Computed values

Within r²SCAN+rVV10//rev-vdW-DF2, the reaction CH2CH* → CH2* + CH* on Si-terminated NbSi2(10-12) (remark: the same calculation in rev-vdW-DF2 missed its lab check; the barrier may be far too high, as the path may not begin at the reactant's lowest pose) is found to have a transition-state energy relative to the adsorbed reactant of 0.93 eV.

Within r²SCAN, an O atom (neighbours Ga at 1.90 Å (which has 3 O), Zn at 1.97 Å (4 O), In at 2.19 Å (5 O), In at 2.32 Å (5 O); 2.32 Å from the defect) at an O vacancy (charge +1; the missing O was bonded to 1 In, 1 Ga and 2 Zn; nearest metals Ga at 1.6 Å, In at 2.1 Å, Zn at 2.5 Å, Zn at 2.5 Å and Zn at 3.7 Å) in amorphous InGaZnO4 (cooled at 3 K/ps) (remark: not checked against measurements; a learned potential made the glass; this form is never the stable one in HSE06) is found to have an isotropic hyperfine interaction constant of the ¹⁷O nucleus of -69.0 MHz, a principal value of A(¹⁷O) with the smallest magnitude of -58.3 MHz, an intermediate-magnitude principal component of the oxygen-17 hyperfine interaction of -58.6 MHz and a ¹⁷O HFC tensor principal value of greatest magnitude of -90.1 MHz.

polar orthorhombic ZrO2 with Si substituting for 6.25% of the cations (Zr30Si2O64 SQS (one configuration), (001) film strained biaxially by -1%, collective polarization reversal, anions crossing the cation planes, Pbcm-mediated) was studied in PBEsol (remark: the same calculation in r2SCAN+rVV10 missed its lab check; real films switch at far lower fields), where its intrinsic coercive field from the maximum slope of the switching path, forward equals 17.7 MV/cm and its ideal coercive field from the steepest point of the switching energy profile, backward equals 16.8 MV/cm.

P in place of one Al atom in the top plane of the Al-terminated γ-TiAl(110) surface (indices of the four-atom cell) was studied in rev-vdW-DF2, where its vertical position of P above the clean surface's outermost atoms equals -0.34 angstrom, its displacement Δr of P from its nominal lattice site equals 0.34 angstrom, its P–Al nearest-neighbour distance equals 2.48 angstrom, its P–Ti nearest-neighbour distance equals 2.59 angstrom, its Bader charge of the phosphorus atom equals -1.65 e and its maximal displacement magnitude among host atoms equals 0.08 angstrom.

Within r²SCAN+rVV10, the band of the wag of NH2 bonded to Al (mixed with the torsion of NH2 bonded to Al; 5 modes per cell) at the reacting site before the step N-H* + HfCl4 → N-HfCl3* + HCl on AlN(10-10), with one NH2 on each top Al and one H on each top N (0.9 nm² cell) (remark: not checked against measurements; less sure, as it couples to atoms that were held) is found to have a per-cell infrared absorption intensity for light polarized normal to the surface of 0.6 km/mol.

Tetrakis(dimethylamido)zirconium adsorbed on a full inhibitor layer of bis(dimethylamino)dimethylsilane (bound by SiMe2(NMe2)2 + H* → SiC4H12N* + C2H7N; 2.3 per nm²), less one molecule per cell, on hydroxylated m-ZrO2(-111) surface (4.5 bridging OH/nm²) (surface cell area 1.33 nm²) was studied in HSE06-D3(BJ)//r²SCAN+rVV10 (remark: not checked against measurements), where its ΔE_ads for the molecularly adsorbed state (negative = stable) equals -2.18 eV.

The reaction AcOH → OAc* + H* (by O-H scission; AcOH = acetic acid) on bare Cu(111) (0.88 nm² cell) was studied in rev-vdW-DF2//r²SCAN+rVV10 (remark: not checked against measurements), where its reaction energy from the separated reactants to the adsorbed products equals -0.72 eV.

Within harmonic transition-state theory on RPBE//rev-vdW-DF2, the reaction Co(iPr-amd)* → Co(CH3CH(CH3)NC(CH3)NC(CH3)CH3)* + H* on Co/Si-terminated CoSi(100) (iPr-amd: N,N'-diisopropylacetamidinate) (remark: the barrier may be too low, as DFT didn't follow the whole path) is found to have a log10 of the forward rate coefficient in s⁻¹ at 200 °C of 1.1, a log10 of the forward rate coefficient in s⁻¹ at 300 °C of 3.3, a log10 of the forward rate coefficient in s⁻¹ at 400 °C of 4.8 and a 300 °C reverse rate constant per site at unit coverages, log10(k/s⁻¹) of 3.3.

Within r²SCAN, the Al_Ge–F_i pair in germanium (Ge) (using measured cell parameters, net charge -2) is found to have an average net Bader charge of 3 germanium atoms at a distance of 2.5 Å from the defect centre of -0.41 e, an average net Bader charge of 3 germanium atoms at a distance of 3.1 Å from the defect centre of 0.10 e, a Bader charge of one Ge atom 3.5 Å from the defect center of -0.27 e, an average net Bader charge of 3 germanium atoms at a distance of 3.6 Å from the defect centre of 0.03 e and an average net Bader charge of 5 germanium atoms at a distance of 4.3 Å from the defect centre of -0.01 e.

an isolated Ne⁰–Zr⁰ atom pair (collision: head-on, energy: CM frame, electronic state: lowest found) was studied in scalar-relativistic ωB97M-V (remark: not checked against measurements), where its closest-approach distance at 1 eV equals 2.038 angstrom, its closest-approach distance at 3 eV equals 1.752 angstrom, its closest-approach distance at 10 eV equals 1.462 angstrom, its closest-approach distance at 30 eV equals 1.197 angstrom, its closest-approach distance at 100 eV equals 0.904 angstrom and its closest-approach distance at 300 eV equals 0.681 angstrom.

the gas-phase dissociative ionization e⁻ + AlMe(NH2) → Al(NH2) + CH3⁺ + 2 e⁻ was studied in B2GP-PLYP-D3(BJ)//ωB97X-D3(BJ) (remark: not checked against measurements), where its thermodynamic threshold energy at 0 K equals 11.42 eV.

the gas-phase dissociation In(NHMe)3 → In(NHMe)2 + NHMe was studied in ωB97M-V//ωB97X-D3(BJ) (remark: not checked against measurements), where its BDE(0 K) equals 2.70 eV.

the reaction Ru(C2H5)Cp(CO)2* → Ru(CH3CH)Cp(CO)2* + H* on Ru(0001) precovered with 3.1 C2H5 per nm² (1.59 nm² cell) was studied in rev-vdW-DF2 (remark: the barrier may be too high, as the path starts above the reactants' lowest state), where its stretched C-H bond length in the TS geometry (bond breaking) equals 1.47 angstrom, its TS imaginary mode frequency with a frozen slab (absolute value) equals 760 cm⁻¹, its net atomic Bader charges summed over the adsorbate in the transition state equals -1.01 e and its zero-point energy contribution to the forward activation barrier equals -0.18 eV.

Within r²SCAN, an O atom (bonded to 2 In and 2 Zn; to 3 In and 2 Zn without the defect; 3.16 Å from the defect) at an O vacancy holding one H (charge -1; as H on metal; the missing O was bonded to 1 In and 2 Zn; nearest metals Zn at 1.9 Å, Zn at 2.2 Å, In at 2.4 Å, In at 2.8 Å and Zn at 3.1 Å) in amorphous indium gallium zinc oxide with an atomic ratio of In:Ga:Zn = 2:1:3 (remark: such values missed their lab check; a learned potential made the glass; it may ionize in a larger cell; metals trap two of the electrons, and in HSE06 such forms are almost never as stable as charge +1; the sign means little, as η is near 1) is found to have a ¹⁷O NMR quadrupolar coupling parameter C_Q of 1.79 MHz and a quadrupolar asymmetry of 0.99.

Within scalar-relativistic ωB97M-V, an isolated pair of neutral Rb and W atoms (lowest electronic state found, relative to the separate atoms) (remark: not checked against measurements; lacks spin-orbit coupling, which matters here) is found to have an interatomic potential energy U(r) at r = 1.8 Å of 8.739 eV, an interatomic potential energy U(r) at r = 2 Å of 3.805 eV, an interatomic potential energy U(r) at r = 2.2 Å of 1.441 eV, an interatomic potential energy U(r) at r = 2.4 Å of 0.168 eV, an interatomic potential energy U(r) at r = 2.6 Å of -0.585 eV and an interatomic potential energy U(r) at r = 2.8 Å of -1.027 eV.

Within r²SCAN, interstitial F at the coincidence interface of NiAl(110) with Ta-terminated WC-type TaN(0001) (one solute atom per 1.51 nm², matched at 13:20 surface cells, rotated by 16.1°, TaN strained by 1.5% and -0.6%) (remark: not checked against measurements; an idealized interface, with no sites tried inside the TaN) is found to have a most negative segregation energy from an interstitial site in bulk NiAl (negative if segregation is favoured) of -1.49 eV.